Computed values

Formula	Symmetry	Case	Method	Remark	Maximum zone-center phonon frequency (no LO-TO splitting) [cm-1]
CInOSc	P63mc	-	PBEsol	without LO-TO splitting	590
Al2AsGa2N3	P3m1	at p = 5 GPa	PBEsol	without LO-TO splitting	691